* CoBiF5 (#15): r2SCAN+U mean Bader basin volume V_Bader of Bi 17.1 Å^3, mean Bader basin volume V_Bader of Co 9.5 Å^3, mean Bader basin volume V_Bader of F 16.1 Å^3
* Cu2NiS4 (Imma): r²SCAN 3d-projected electron count per Cu site in the occupied bands 9.5, occupied Cu 3d band centre relative to E_F -3.17 eV, 3d-projected electron count per Ni site in the occupied bands 8.5, occupied Ni 3d band centre relative to E_F -3.10 eV, 3p-projected electron count per S site in the occupied bands 4.6, occupied S 3p band centre relative to E_F -3.88 eV
* Zn9Ru2Ca3 (#71): r²SCAN mean Bader basin volume V_Bader of Ca 13.7 Å^3, mean Bader basin volume V_Bader of Ru 21.0 Å^3, mean Bader basin volume V_Bader of Zn 18.6 Å^3
* BiCeCl6 (#12): r2SCAN+rVV10 energy above the convex hull 88 meV atom⁻¹, cohesive energy (E_coh) 3.75 eV atom⁻¹, ρ 3.81 g/cm³, formation energy with SOC -1.848 eV atom⁻¹
* Cu3PdY2Ge4 (#115): r²SCAN mean atomic volume 17.1 Å³/atom
* Cr2AcLaO8 (#119): r2SCAN+U electron effective mass along [001] 1.2 m₀
* Rb3ErP2O8 (#164): r²SCAN 2p-projected electron count per O site in the occupied bands 5.1, occupied O 2p band center relative to the valence band maximum -2.38 eV
* ordered Ba0.25Ca0.75 (#47): r²SCAN Bader partial charge averaged over Ba sites 0.56 e, Bader partial charge averaged over Ca sites -0.19 e
* MgAu3In5 (C2/c): r²SCAN ρλ product along the least favorable axis 15.3 ×10⁻¹⁶ Ω m²
* InNb4C2P (#187): r²SCAN 11 component of the elastic stiffness tensor in Voigt notation 316 GPa, 12 component of the elastic stiffness tensor in Voigt notation 84.5 GPa, 13 component of the elastic stiffness tensor in Voigt notation 147 GPa, 33 component of the elastic stiffness tensor in Voigt notation 304 GPa, 44 component of the elastic stiffness tensor in Voigt notation 133 GPa
* AgHfO(AsO4) (C2/c): r2SCAN shifted to the HSE06 gap RI (long-wavelength limit) 1.88, ε_∞ 3.55, 589 nm refractive index 1.92, long-wavelength birefringence 0.096, birefringence at a wavelength of 589 nm 0.105, constringence 39
* Rh5Ca2SiB2 (#127): r²SCAN 4d-projected electron count per Rh site in the occupied bands 8.4, occupied Rh 4d band centre relative to E_F -2.97 eV, 3p-projected electron count per Si site in the occupied bands 2.9, occupied Si 3p band centre relative to E_F -4.05 eV, 2p-projected electron count per B site in the occupied bands 2.5, occupied B 2p band centre relative to E_F -4.23 eV
* InIrMg2 (#194): r²SCAN L* value 79, CIE 1976 a* coordinate -4, CIELAB b* 4, CIELAB chroma C* 6
* Mo2TmCsO8 (#164): r²SCAN closest Mo–O contact distance 1.72 Å, closest Tm–O contact distance 2.20 Å, closest Cs–O contact distance 3.26 Å
* GaZn2LaGe (#44): r²SCAN 44 component of the elastic stiffness tensor in Voigt notation 47.7 GPa, 55 component of the elastic stiffness tensor in Voigt notation 42.4 GPa, 66 component of the elastic stiffness tensor in Voigt notation 45.5 GPa
* RhPd2S4 (#74): r²SCAN λ_dip (reflectance) 420 nm, reflectance at the dip minimum 42 %
* SnAlSc4N2 (#187): r²SCAN main component V_zz of the EFG tensor at N 0.32 ×10²¹ V/m², asymmetry parameter η of the N EFG tensor 0.00, N NQCC (absolute value) 0.160 MHz, frequency of the uppermost N NQR line 0.120 MHz
* MnSbO4 (#65): r2SCAN+U+rVV10 electron effective mass 7.00 m₀
* PdSb2O6 (#150): r²SCAN partial DOS of Pd 4d states at E_F per eV and Pd atom 0.53, partial DOS of Sb 5s states at E_F per eV and Sb atom 0.013, partial DOS of Sb 5p states at E_F per eV and Sb atom 0.008, partial DOS of O 2p states at E_F per eV and O atom 0.097
* Pt4MgSr2Sb3 (#115): r²SCAN main component V_zz of the EFG tensor at Sr 0.93 ×10²¹ V/m², asymmetry parameter η of the Sr EFG tensor 0.22, Sr NQCC (absolute value) 6.84 MHz, frequency of the uppermost Sr NQR line 1.14 MHz, main component V_zz of the EFG tensor at Mg 0.84 ×10²¹ V/m², asymmetry parameter η of the Mg EFG tensor 0.00
* Ag4Mg3La (#166): r²SCAN density of states at the Fermi energy 0.62 per eV per atom
* Al4GaAg5Ba2 (#38): r²SCAN volume-normalized absorption cross section of a small nanosphere in water (400–700 nm) 15 μm²/μm³, volume-normalized absorption cross section of a small nanosphere in water (700–1350 nm) 5.1 μm²/μm³
* K2H5F7 (#14): r²SCAN closest H–F contact distance 0.97 Å, closest K–F contact distance 2.68 Å
* Ba3Ga2H6P6O18 (#148): r²SCAN shear modulus 33.3 GPa, E 85.2 GPa, Poisson coefficient 0.28, ρ 3.77 g/cm³, inverse volume compressibility 62.1 GPa, universal anisotropy factor A_U 0.24
* NiCd2Rb3Cl9 (#164): r2SCAN+U+rVV10 energy above the convex hull 31 meV atom⁻¹, ρ 3.67 g/cm³
* LuLiRb2Cl6 (#225): r2SCAN+rVV10 energy above the convex hull 0.0 meV atom⁻¹, cohesive energy (E_coh) 4.04 eV atom⁻¹, ρ 3.59 g/cm³
* NiMgLa2 (#123): r²SCAN theoretical E_g 0.00 eV
* Sc2CrB6 (Pbam): r²SCAN magnetic moment 0.00 μ_B/atom
* Y6Ge3SeS2 (#12): r²SCAN 4d-projected electron count per Y site in the occupied bands 1.9, 4s-projected electron count per Ge site in the occupied bands 1.4, occupied Ge 4s band centre relative to E_F -7.85 eV, 4p-projected electron count per Ge site in the occupied bands 3.2, occupied Ge 4p band centre relative to E_F -1.40 eV, 4p-projected electron count per Se site in the occupied bands 4.7
* AlRhZr4 (#97): r²SCAN ε_1 at 633 nm -6.0, imaginary dielectric function ε_2(633 nm) 17
* Ga13Nb5 (#65): r²SCAN ε_1 at 633 nm 17, imaginary dielectric function ε_2(633 nm) 22
* MgCo2Mn2O8 (Imm2): r2SCAN+U electron effective mass along a 1.6 m₀, electron effective mass m_e* along the b direction 1.6 m₀, electron effective mass along [001] 5.2 m₀